Simulation summary

perovskite SrZrO$_{3}$ with 1 La and 1 Na both substituting for Sr per 8 formula units, lowest-energy ordering sampled, stress-free Pm structure, pseudocubic axes labeled so that a ≤ b ≤ c by r2SCAN+rVV10 (remark: not checked against measurements; the cell is polar, so this may be a frozen ferroelectric's response; includes local shifts around the defects) => ionic polarization P$_{ion}$ (nominal charges) 5.7 μC/cm²